Simulation summary

| formula | case | functional | remark | thermodynamic threshold energy at 0 K [eV] |
|---|---|---|---|---|
| the gas-phase dissociative ionization e⁻ + CrO2(OH) → CrO2 + OH⁺ + 2 e⁻ | - | PBE0-D3(BJ)//ωB97X-D3(BJ) | not checked against measurements; the double hybrid and the other functionals disagree | 16.78 |
| reaction LuBr(g) + e⁻ → Lu⁺(g) + Br⁻(g) + e⁻ | - | PBE0-D3(BJ)//ωB97X-D3(BJ) | not checked against measurements | 7.12 |
| e + CH2OH → H + HCHO+ + 2e (dissociative ionization, gas phase) | parent molecule: hydroxymethyl radical | B2GP-PLYP-D3(BJ)//ωB97X-D3(BJ) | not checked against measurements | 12.04 |
| the gas-phase dissociative ionization e⁻ + AlH2(OH2) → AlH(OH2) + H⁺ + 2 e⁻ | - | B2GP-PLYP-D3(BJ)//ωB97X-D3(BJ) | not checked against measurements; a structure keeps a stray imaginary mode | 15.86 |
| the gas-phase ion-pair formation e⁻ + BMeF2 → BMeF⁺ + F⁻ + e⁻ | - | B2GP-PLYP-D3(BJ)//ωB97X-D3(BJ) | not checked against measurements | 10.88 |
| the gas-phase dissociative electron attachment e⁻ + CFBrI2 → CFI2 + Br⁻ | - | CCSD(T)//ωB97X-D3(BJ) | not checked against measurements | -0.83 |
| gas-phase dissociative ionization e⁻ + CH2C≡CH → C2H⁺ + CH2 + 2 e⁻ | parent molecule: propargyl radical | CCSD(T)//ωB97X-D3(BJ) | not checked against measurements | 17.78 |
| e + TaHCl3 → Cl + TaHCl2+ + 2e (dissociative ionization, gas phase) | - | B2GP-PLYP-D3(BJ)//ωB97X-D3(BJ) | not checked against measurements | 12.39 |
| gas-phase ion-pair formation e⁻ + GeH(vinyl) → GeH⁺ + C2H3⁻ + e⁻ | - | r²SCAN-D4//ωB97X-D3(BJ) | not checked against measurements | 10.51 |
| gas-phase ion-pair formation e⁻ + CoCp(NH3) → Co(NH3)⁺ + Cp⁻ + e⁻ | - | ωB97M-V//ωB97X-D3(BJ) | not checked against measurements; an electronic state is unsure | 7.53 |
| gas-phase electron-impact dissociative ionization SiF2(NH3) + e⁻ → F⁺ + SiF(NH3) + 2e⁻ | - | B2GP-PLYP-D3(BJ)//ωB97X-D3(BJ) | not checked against measurements | 23.80 |
| gas-phase ion-pair formation e⁻ + CF3CF=CHF → CF3CFCF⁺ (rearranged) + H⁻ + e⁻ | parent molecule: (Z)-1,2,3,3,3-pentafluoropropene | ωB97M-V//ωB97X-D3(BJ) | not checked against measurements | 11.52 |
| electron-impact ion-pair formation from gas-phase NbF2Cl3 giving NbF2Cl2⁺ and Cl⁻ | - | ωB97M-V//ωB97X-D3(BJ) | not checked against measurements | 7.68 |
| gas-phase dissociative electron attachment e⁻ + SiHEt2 → SiEt2⁻ + H | - | ωB97M-V//ωB97X-D3(BJ) | not checked against measurements | 2.24 |
| electron-impact ion-pair formation from gas-phase MgFCl giving MgF⁺ and Cl⁻ | - | CCSD(T)//ωB97X-D3(BJ) | not checked against measurements | 9.01 |
| e + BrNO → Br + NO+ + 2e (dissociative ionization, gas phase) | - | B2GP-PLYP-D3(BJ)//ωB97X-D3(BJ) | not checked against measurements | 10.39 |
| gas-phase dissociative ionization e⁻ + ZnCl(hfac) → Zn(hfac)⁺ + Cl + 2 e⁻ | hfac: hexafluoroacetylacetonato | r²SCAN-D4//ωB97X-D3(BJ) | not checked against measurements | 12.39 |
| gas-phase dissociative ionization e⁻ + HfCpMe2 → HfCpMe⁺ + CH3 + 2 e⁻ | - | r²SCAN-D4//ωB97X-D3(BJ) | not checked against measurements | 8.98 |
| gas-phase dissociative ionization e⁻ + Ir(C5Me5)(cod) → Ir(cod) + C5Me5⁺ + 2 e⁻ | cod: 1,5-cyclooctadiene | r²SCAN-D4//ωB97X-D3(BJ) | not checked against measurements | 11.39 |
| gas-phase ion-pair formation e⁻ + GeMe(NH2) → GeMe⁺ + NH2⁻ + e⁻ | - | B2GP-PLYP-D3(BJ)//ωB97X-D3(BJ) | not checked against measurements | 10.08 |
| AlH2⁺ + SH + 2e⁻ channel in electron ionization of gas-phase AlH2(SH) | - | CCSD(T)//ωB97X-D3(BJ) | not checked against measurements | 11.22 |
| gas-phase dissociative electron attachment e⁻ + WO2(OMe) → WO(OMe)⁻ + O | - | ωB97M-V//ωB97X-D3(BJ) | not checked against measurements; a ground state's spin is unsure | 5.62 |
| gas-phase electron-impact dissociative ionization AlCl(NiPr2) + e⁻ → Cl⁺ + Al(NiPr2) + 2e⁻ | - | PBE0-D3(BJ)//ωB97X-D3(BJ) | not checked against measurements | 16.37 |
| the gas-phase dissociative electron attachment e⁻ + Y(OMe)2 → Y(OMe) + OCH3⁻ | - | ωB97M-V//ωB97X-D3(BJ) | not checked against measurements | 2.80 |